First-principles data

| compound | system | theory | remark | removal energy (at the easiest site found, with any ligands taken from the surface) [eV] |
|---|---|---|---|---|
| initially bare Cu(100), after adsorbing 7.9 H per nm² | removal of one surface atom as CuH(g), 1.01 nm² cell | RPBE//r2SCAN+rVV10 | not checked against measurements; a rebuilt layer, which a real surface needn't reach; an upper bound | 2.63 |
| initially bare Si0.5Ge0.5(100), with buckled dimers (p(2×2)), after adsorbing 16.3 F per nm² | removal of one surface atom as GeF(g), simulation cell with a 1.23 nm² cross-section parallel to the surface | rev-vdW-DF2//r2SCAN+rVV10 | not checked against measurements; a rebuilt layer, which a real surface needn't reach; an upper bound; one random arrangement of the alloy | 2.99 |